We ran spline MEAM (force field) on W [Pm-3n] (+1.5% biaxial strain in the (001) plane, other dimensions held) and found that its strain energy is 13.98 meV/atom and its mean in-plane stress (negative in compression) is 9.028 GPa.